Relaxed structures from a DFT study of O on Sb's site at the Al core of the 30° Shockley partial in AlSb (F-43m)

They can include metastable forms and reference structures, such as a clean host or a free molecule. Learned potentials proposed many of the starting structures, and made any amorphous part.

The defect in the perfect supercell (Al288OSb287, net moment 1 μB), relaxed in r2SCAN:
576
Lattice="22.7057 -21.4071 0 22.7057 21.4071 0 0 0 17.4789" pbc="T T T"
Al 20.184 -14.279 -0.002
Sb 12.617 -11.599 -0.001
Sb 20.186 -11.601 -0.001
Al 15.14 -10.706 -0.001
Al 22.71 -10.708 -0.001
Sb 15.135 -8.029 0
Sb 22.699 -8.031 0.001
Al 10.09 -7.133 0
Al 17.657 -7.136 0
Al 25.217 -7.133 0.002
Sb 10.088 -4.456 -0.001
Sb 17.655 -4.46 0
Sb 25.217 -4.458 0.001
Al 5.043 -3.56 -0.001
Al 12.611 -3.562 0
Al 20.178 -3.569 0
Al 27.735 -3.558 0.003
Sb 5.047 -0.882 -0.002
Sb 12.612 -0.885 -0.001
Sb 20.18 -0.893 0
Sb 27.744 -0.885 0.001
Al 15.135 0.006 0
Al 22.702 0.001 0
Al 30.267 0.007 0.002
Sb 15.137 2.682 0
Sb 22.706 2.676 0
Sb 30.273 2.68 0.001
Al 17.663 3.567 -0.001
Al 25.228 3.57 0
Al 32.8 3.562 -0.001
Sb 17.667 6.241 0
Sb 25.232 6.246 0
Sb 32.801 6.239 -0.001
Al 20.189 7.134 0.001
Al 27.754 7.138 0
Al 35.324 7.131 -0.001
Sb 20.191 9.809 -0.001
Sb 27.755 9.814 0
Al 15.175 10.678 0.043
Al 22.71 10.704 -0.001
Al 30.278 10.704 0
Sb 22.703 13.38 0
Sb 30.273 13.381 0
Al 25.225 14.275 0
Sb 25.225 16.951 -0.001
Sb 34.056 -8.026 2.117
Al 21.447 -17.842 2.182
Sb 21.452 -15.165 2.182
Sb 29.02 -15.153 2.181
Al 16.402 -14.279 2.183
Al 23.977 -14.27 2.18
Sb 16.401 -11.601 2.184
Sb 23.984 -11.594 2.179
Sb 31.545 -11.582 2.176
Al 11.357 -10.704 2.185
Al 18.924 -10.707 2.184
Al 26.511 -10.702 2.175
Sb 11.351 -8.027 2.185
Sb 18.918 -8.03 2.185
Sb 26.486 -8.026 2.183
Al 13.874 -7.134 2.185
Al 21.44 -7.138 2.186
Al 29.003 -7.122 2.195
Al 36.589 -7.149 2.165
Sb 6.304 -4.455 2.183
Sb 13.871 -4.457 2.185
Sb 21.439 -4.462 2.185
Sb 29 -4.452 2.186
Sb 36.573 -4.473 2.176
Al 8.827 -3.56 2.183
Al 16.394 -3.565 2.185
Al 23.959 -3.566 2.187
Al 31.519 -3.566 2.195
Al 39.095 -3.581 2.181
Sb 1.256 -0.892 2.182
Sb 8.828 -0.882 2.182
Sb 16.395 -0.889 2.185
Sb 23.963 -0.891 2.186
Sb 31.532 -0.89 2.183
Sb 39.1 -0.904 2.181
Al 3.78 0.004 2.183
Al 11.35 0.015 2.181
Al 18.919 -0.001 2.185
Al 26.485 0.004 2.187
Al 34.064 -0.023 2.175
Al 41.622 -0.008 2.183
Sb 3.786 2.68 2.183
Sb 11.351 2.694 2.179
Sb 18.923 2.674 2.185
Sb 26.49 2.679 2.186
Sb 34.063 2.658 2.179
Sb 41.629 2.669 2.183
Al 6.309 3.578 2.183
Al 13.874 3.586 2.18
Al 21.445 3.567 2.185
Al 29.013 3.57 2.187
Al 36.584 3.554 2.18
Sb 21.449 6.243 2.186
Sb 29.016 6.245 2.185
Sb 36.585 6.233 2.182
Sb 13.877 6.265 2.176
Al 8.838 7.15 2.181
Al 16.411 7.121 2.192
Al 23.971 7.137 2.185
Al 31.541 7.133 2.184
Sb 16.434 9.788 2.212
Sb 23.972 9.813 2.185
Sb 31.54 9.81 2.184
Al 11.368 10.701 2.165
Al 18.941 10.698 2.192
Al 26.494 10.706 2.184
Sb 18.904 13.373 2.176
Sb 26.488 13.383 2.185
Al 21.429 14.268 2.18
Al 29.011 14.275 2.184
Sb 21.43 16.944 2.178
Al 23.955 17.839 2.181
Al 32.797 -7.136 4.341
Sb 22.707 -18.732 4.369
Al 25.23 -17.838 4.368
Sb 17.666 -15.167 4.368
Sb 25.234 -15.162 4.368
Al 20.189 -14.274 4.367
Al 27.757 -14.269 4.367
Sb 12.618 -11.6 4.369
Sb 20.191 -11.597 4.367
Sb 27.758 -11.593 4.368
Al 15.141 -10.706 4.369
Al 22.716 -10.706 4.365
Al 30.281 -10.703 4.364
Sb 15.135 -8.029 4.37
Sb 22.706 -8.03 4.37
Sb 30.276 -8.026 4.365
Al 10.089 -7.133 4.369
Al 17.657 -7.136 4.37
Al 25.227 -7.135 4.372
Sb 10.087 -4.455 4.369
Sb 17.654 -4.46 4.37
Sb 25.223 -4.46 4.37
Sb 32.797 -4.462 4.365
Sb 40.359 -4.466 4.368
Al 5.039 -3.565 4.368
Al 12.609 -3.561 4.368
Al 20.178 -3.57 4.37
Al 27.743 -3.563 4.374
Al 35.322 -3.575 4.364
Sb 5.042 -0.889 4.368
Sb 12.609 -0.883 4.367
Sb 20.18 -0.895 4.369
Sb 27.749 -0.888 4.37
Sb 35.321 -0.9 4.368
Sb 42.885 -0.896 4.368
Al 7.565 0.006 4.368
Al 15.132 0.008 4.368
Al 22.702 0 4.37
Al 30.273 -0.001 4.372
Al 37.844 -0.008 4.367
Sb 7.569 2.683 4.368
Sb 15.133 2.686 4.367
Sb 22.707 2.675 4.37
Sb 30.277 2.675 4.37
Sb 37.846 2.669 4.368
Al 10.091 3.578 4.368
Al 17.662 3.561 4.372
Al 25.229 3.57 4.37
Al 32.803 3.558 4.366
Al 40.369 3.563 4.368
Sb 17.669 6.234 4.376
Sb 25.233 6.246 4.37
Sb 32.803 6.236 4.367
Sb 10.094 6.254 4.367
Al 12.617 7.148 4.366
Al 20.189 7.133 4.371
Al 27.755 7.138 4.37
Al 35.325 7.13 4.368
Sb 12.616 9.825 4.366
Sb 20.197 9.808 4.376
Sb 27.757 9.814 4.369
Al 15.146 10.698 4.37
Al 22.715 10.705 4.372
Al 30.279 10.704 4.369
Sb 15.126 13.373 4.366
Sb 22.697 13.38 4.367
Sb 30.273 13.381 4.37
Al 17.651 14.265 4.366
Al 25.221 14.273 4.368
Sb 25.221 16.949 4.367
Al 20.176 17.835 4.368
Al 22.702 21.406 4.369
Al 21.446 -17.841 6.554
Sb 21.449 -15.165 6.554
Sb 29.016 -15.159 6.554
Al 16.405 -14.275 6.554
Al 23.972 -14.272 6.554
Sb 16.405 -11.598 6.554
Sb 23.973 -11.596 6.554
Sb 31.54 -11.589 6.554
Al 11.357 -10.705 6.554
Al 18.929 -10.706 6.554
Al 26.496 -10.703 6.554
Sb 11.351 -8.028 6.554
Sb 18.92 -8.03 6.554
Sb 26.494 -8.027 6.554
Sb 34.051 -8.022 6.554
Al 13.873 -7.134 6.554
Al 21.443 -7.138 6.554
Al 29.017 -7.133 6.554
Al 36.578 -7.141 6.554
Sb 6.301 -4.456 6.554
Sb 13.87 -4.456 6.554
Sb 21.44 -4.462 6.554
Sb 29.01 -4.458 6.554
Sb 36.578 -4.466 6.554
Al 8.825 -3.563 6.554
Al 16.392 -3.564 6.554
Al 23.961 -3.567 6.554
Al 31.534 -3.573 6.554
Al 39.101 -3.574 6.554
Sb 1.258 -0.892 6.554
Sb 8.826 -0.886 6.554
Sb 16.392 -0.887 6.554
Sb 23.965 -0.892 6.554
Sb 31.537 -0.897 6.554
Sb 39.103 -0.898 6.554
Al 3.781 0.002 6.554
Al 11.349 0.008 6.554
Al 18.919 -0.005 6.554
Al 26.486 0.004 6.554
Al 34.061 -0.007 6.554
Al 41.626 -0.004 6.554
Sb 3.785 2.678 6.554
Sb 11.351 2.684 6.554
Sb 18.924 2.668 6.554
Sb 26.491 2.679 6.554
Sb 34.062 2.669 6.554
Sb 41.629 2.672 6.554
Al 6.308 3.572 6.554
Al 13.874 3.577 6.554
Al 21.445 3.566 6.554
Al 29.015 3.569 6.554
Al 36.586 3.562 6.554
Sb 21.451 6.241 6.554
Sb 29.017 6.244 6.554
Sb 36.587 6.239 6.554
Sb 13.875 6.254 6.554
Al 8.833 7.141 6.554
Al 16.402 7.133 6.554
Al 23.972 7.137 6.554
Al 31.543 7.13 6.554
Sb 16.404 9.808 6.554
Sb 23.978 9.813 6.554
Sb 31.541 9.808 6.554
Al 11.357 10.709 6.554
Al 18.926 10.701 6.554
Al 26.497 10.707 6.554
Sb 18.913 13.377 6.554
Sb 26.484 13.383 6.554
Al 21.437 14.269 6.554
Al 29.008 14.274 6.554
Sb 21.438 16.945 6.554
Al 23.961 17.839 6.554
Sb 22.707 -18.732 8.74
Al 25.23 -17.838 8.74
Sb 17.666 -15.167 8.74
Sb 25.234 -15.162 8.74
Al 20.189 -14.274 8.741
Al 27.757 -14.269 8.741
Sb 12.618 -11.6 8.739
Sb 20.191 -11.597 8.741
Sb 27.758 -11.593 8.741
Al 15.141 -10.706 8.739
Al 22.716 -10.706 8.743
Al 30.281 -10.703 8.744
Sb 15.135 -8.029 8.739
Sb 22.706 -8.03 8.739
Sb 30.276 -8.026 8.743
Al 10.089 -7.133 8.739
Al 17.657 -7.136 8.738
Al 25.227 -7.135 8.736
Sb 10.087 -4.455 8.74
Sb 17.654 -4.46 8.738
Sb 25.223 -4.46 8.738
Sb 32.796 -4.462 8.743
Sb 40.359 -4.466 8.741
Al 5.039 -3.565 8.741
Al 12.609 -3.561 8.74
Al 20.178 -3.57 8.739
Al 27.743 -3.563 8.734
Al 35.322 -3.575 8.744
Sb 5.042 -0.889 8.74
Sb 12.609 -0.883 8.741
Sb 20.18 -0.895 8.739
Sb 27.749 -0.888 8.738
Sb 35.321 -0.9 8.741
Sb 42.885 -0.896 8.74
Al 7.565 0.006 8.74
Al 15.132 0.008 8.74
Al 22.702 0 8.738
Al 30.273 0 8.736
Al 37.844 -0.008 8.742
Sb 7.569 2.683 8.74
Sb 15.133 2.686 8.742
Sb 22.707 2.675 8.739
Sb 30.277 2.675 8.739
Sb 37.846 2.669 8.74
Al 10.092 3.578 8.741
Al 17.662 3.561 8.736
Al 25.229 3.57 8.738
Al 32.803 3.558 8.743
Al 40.369 3.563 8.741
Sb 17.669 6.234 8.733
Sb 25.233 6.246 8.739
Sb 32.803 6.236 8.741
Sb 10.094 6.254 8.741
Al 12.617 7.148 8.743
Al 20.189 7.133 8.737
Al 27.755 7.138 8.738
Al 35.325 7.13 8.74
Sb 12.616 9.825 8.743
Sb 20.197 9.809 8.733
Sb 27.757 9.814 8.74
Al 15.145 10.698 8.739
Al 22.715 10.705 8.736
Al 30.279 10.704 8.739
Sb 15.126 13.373 8.743
Sb 22.697 13.38 8.742
Sb 30.273 13.381 8.739
Al 17.651 14.265 8.743
Al 25.221 14.273 8.741
Sb 25.221 16.949 8.742
Al 20.176 17.835 8.741
Al 22.702 21.406 8.74
Al 32.797 -7.136 8.768
Al 21.447 -17.842 10.926
Sb 21.453 -15.165 10.926
Sb 29.021 -15.153 10.928
Al 16.402 -14.279 10.926
Al 23.977 -14.27 10.928
Sb 16.401 -11.601 10.925
Sb 23.984 -11.594 10.929
Sb 31.545 -11.581 10.933
Al 11.357 -10.704 10.924
Al 18.924 -10.707 10.925
Al 26.511 -10.702 10.934
Sb 11.351 -8.027 10.924
Sb 18.918 -8.03 10.923
Sb 26.485 -8.026 10.925
Al 13.874 -7.134 10.924
Al 21.44 -7.138 10.922
Al 29.003 -7.122 10.913
Al 36.589 -7.149 10.944
Sb 6.304 -4.455 10.925
Sb 13.871 -4.457 10.924
Sb 21.439 -4.462 10.923
Sb 29 -4.451 10.922
Sb 36.572 -4.474 10.933
Al 8.827 -3.56 10.925
Al 16.394 -3.565 10.923
Al 23.959 -3.566 10.921
Al 31.519 -3.566 10.913
Al 39.095 -3.581 10.928
Sb 1.256 -0.892 10.927
Sb 8.828 -0.882 10.926
Sb 16.395 -0.889 10.923
Sb 23.963 -0.891 10.923
Sb 31.532 -0.89 10.925
Sb 39.1 -0.904 10.927
Al 3.78 0.004 10.926
Al 11.35 0.015 10.927
Al 18.919 -0.001 10.924
Al 26.485 0.004 10.921
Al 34.064 -0.023 10.934
Al 41.622 -0.008 10.926
Sb 3.786 2.68 10.926
Sb 11.352 2.694 10.93
Sb 18.923 2.674 10.924
Sb 26.49 2.679 10.923
Sb 34.063 2.658 10.929
Sb 41.629 2.669 10.926
Al 6.309 3.578 10.925
Al 13.874 3.586 10.928
Al 21.445 3.567 10.923
Al 29.013 3.57 10.922
Al 36.584 3.554 10.928
Sb 21.449 6.243 10.923
Sb 29.016 6.245 10.923
Sb 36.585 6.233 10.926
Sb 13.877 6.265 10.933
Al 16.411 7.121 10.917
Al 23.971 7.137 10.923
Al 31.541 7.133 10.924
Al 8.838 7.15 10.928
Sb 16.433 9.788 10.897
Sb 23.972 9.813 10.924
Sb 31.54 9.81 10.924
Al 11.368 10.702 10.944
Al 18.941 10.698 10.917
Al 26.494 10.706 10.924
Sb 18.904 13.373 10.933
Sb 26.488 13.383 10.924
Al 21.429 14.268 10.928
Al 29.011 14.275 10.924
Sb 21.43 16.944 10.93
Al 23.955 17.839 10.927
Sb 34.055 -8.025 10.992
Sb 22.709 -18.733 13.111
Al 25.233 -17.833 13.113
Sb 17.662 -15.175 13.11
Sb 25.245 -15.157 13.113
Al 20.184 -14.279 13.11
Al 27.77 -14.257 13.118
Sb 12.617 -11.599 13.109
Sb 20.186 -11.601 13.109
Sb 27.787 -11.582 13.121
Al 15.14 -10.706 13.109
Al 22.71 -10.708 13.11
Al 30.323 -10.698 13.148
Sb 15.135 -8.029 13.108
Sb 22.699 -8.031 13.108
Sb 30.238 -8.025 13.12
Al 10.09 -7.133 13.109
Al 17.657 -7.136 13.108
Al 25.217 -7.133 13.106
Al 32.714 -7.079 13.118
Sb 10.088 -4.456 13.109
Sb 17.655 -4.46 13.108
Sb 25.217 -4.458 13.107
Sb 40.339 -4.482 13.118
Sb 32.782 -4.429 13.12
Al 5.043 -3.56 13.11
Al 12.611 -3.562 13.109
Al 20.178 -3.569 13.108
Al 27.735 -3.558 13.105
Al 35.331 -3.618 13.147
Sb 5.047 -0.882 13.11
Sb 12.612 -0.885 13.109
Sb 20.18 -0.893 13.108
Sb 27.744 -0.885 13.107
Sb 35.319 -0.933 13.121
Sb 42.879 -0.903 13.112
Al 7.569 0.016 13.111
Al 15.135 0.006 13.108
Al 22.702 0.001 13.108
Al 30.267 0.007 13.106
Al 37.836 -0.027 13.118
Al 45.404 -0.003 13.112
Sb 7.575 2.695 13.111
Sb 15.137 2.682 13.108
Sb 22.706 2.676 13.108
Sb 30.273 2.68 13.107
Sb 37.842 2.653 13.113
Al 10.094 3.597 13.116
Al 17.663 3.567 13.109
Al 25.228 3.57 13.108
Al 32.8 3.562 13.109
Al 40.363 3.553 13.112
Sb 17.667 6.241 13.109
Sb 25.232 6.246 13.108
Sb 32.801 6.239 13.109
Sb 10.104 6.28 13.118
Al 20.189 7.134 13.108
Al 27.754 7.138 13.108
Al 35.324 7.131 13.109
Al 12.622 7.172 13.124
Sb 12.644 9.848 13.124
Sb 20.191 9.809 13.109
Sb 27.755 9.814 13.108
Al 15.175 10.678 13.066
Al 22.71 10.704 13.109
Al 30.278 10.704 13.109
Sb 15.115 13.341 13.124
Sb 22.703 13.38 13.108
Sb 30.273 13.381 13.109
Al 17.631 14.254 13.124
Al 25.225 14.275 13.109
Sb 25.225 16.951 13.11
Al 20.16 17.828 13.117
Al 21.429 -17.861 15.294
Sb 21.442 -15.18 15.294
Sb 29.094 -15.08 15.294
Al 16.401 -14.278 15.294
Al 23.967 -14.279 15.294
Sb 16.401 -11.6 15.294
Sb 23.972 -11.601 15.294
Sb 31.777 -11.377 15.294
Al 11.356 -10.704 15.294
Al 18.924 -10.707 15.294
Al 26.497 -10.707 15.294
Al 34.391 -10.283 15.294
O 34.896 -8.618 15.296
Sb 11.352 -8.027 15.294
Sb 18.918 -8.03 15.294
Sb 26.467 -8.029 15.293
Al 36.297 -7.588 15.294
Al 13.874 -7.134 15.294
Al 21.439 -7.137 15.294
Al 28.975 -7.117 15.293
Sb 36.457 -4.76 15.293
Sb 6.305 -4.455 15.294
Sb 13.872 -4.457 15.294
Sb 21.438 -4.461 15.294
Sb 28.99 -4.446 15.293
Al 38.979 -3.71 15.294
Al 8.827 -3.561 15.294
Al 16.395 -3.565 15.294
Al 23.958 -3.565 15.293
Al 31.503 -3.543 15.293
Sb 39.055 -0.998 15.294
Sb 1.269 -0.88 15.294
Sb 8.829 -0.884 15.294
Sb 16.395 -0.889 15.294
Sb 23.962 -0.89 15.293
Sb 31.527 -0.875 15.293
Al 41.582 -0.056 15.294
Al 3.794 0.025 15.294
Al 11.351 0.011 15.294
Al 18.92 -0.001 15.294
Al 26.483 0.005 15.293
Al 34.061 -0.011 15.293
Sb 41.61 2.633 15.294
Sb 3.814 2.709 15.294
Sb 11.355 2.688 15.294
Sb 18.924 2.674 15.294
Sb 26.489 2.68 15.294
Sb 34.06 2.666 15.294
Al 6.341 3.632 15.294
Al 13.879 3.578 15.294
Al 21.445 3.568 15.294
Al 29.012 3.571 15.294
Al 36.583 3.558 15.294
Sb 21.449 6.243 15.294
Sb 29.015 6.246 15.294
Sb 36.584 6.236 15.294
Sb 13.886 6.253 15.294
Al 16.41 7.141 15.294
Al 23.97 7.137 15.294
Al 31.54 7.133 15.294
Al 8.921 7.303 15.294
Sb 16.402 9.812 15.294
Sb 23.973 9.812 15.294
Sb 31.539 9.81 15.294
Al 18.924 10.695 15.294
Al 26.494 10.706 15.294
Sb 18.921 13.371 15.294
Sb 26.488 13.382 15.294
Al 21.441 14.271 15.294
Al 29.011 14.275 15.294
Sb 21.441 16.947 15.294
Al 23.965 17.848 15.294
Al 30.323 -10.699 17.44
Al 35.332 -3.618 17.44
Sb 22.709 -18.733 17.476
Al 25.233 -17.833 17.475
Sb 17.662 -15.175 17.477
Sb 25.245 -15.157 17.474
Al 27.77 -14.257 17.469
Sb 27.787 -11.582 17.466
Sb 30.237 -8.025 17.466
Al 32.712 -7.077 17.475
Sb 40.339 -4.482 17.469
Sb 32.782 -4.428 17.466
Sb 35.319 -0.933 17.467
Sb 42.879 -0.903 17.475
Al 7.569 0.016 17.476
Al 37.836 -0.027 17.469
Al 45.404 -0.003 17.475
Sb 7.575 2.695 17.476
Sb 37.842 2.653 17.474
Al 10.094 3.597 17.471
Al 40.363 3.553 17.476
Sb 10.104 6.279 17.469
Al 12.622 7.171 17.464
Sb 12.644 9.847 17.464
Sb 15.116 13.341 17.464
Al 17.632 14.254 17.464
Al 20.16 17.828 17.471
